Within r²SCAN+rVV10, the 121Sb Mössbauer resonance in CsSbCl$_4$ (C2/m) is found to have a Sb IS vs. InSb of -8.10 mm/s, a quadrupole coupling eQV_zz at the Sb site of 6.18 mm/s, a V$_{zz}$(Sb) of -14.1 ×10²¹ V/m² and an EFG asymmetry parameter η at the Sb site of 0.06.

Within r²SCAN+rVV10, the 121Sb Mössbauer resonance in YSbAt$_6$ (C2) is found to have a Sb IS vs. InSb of -7.69 mm/s, a quadrupole coupling eQV_zz at the Sb site of 0.66 mm/s, a V$_{zz}$(Sb) of -1.50 ×10²¹ V/m² and an EFG asymmetry parameter η at the Sb site of 0.33.